formula	system	functional	remark	min E_seg vs. substitutional solute in bulk Cu (E_seg < 0: segregation favored) [eV]
Ti at the Σ11 (332)[1-10] symmetric tilt grain boundary in fcc Cu	one solute atom per 1.20 nm²	r2SCAN meta-GGA	this method missed its lab check	-0.31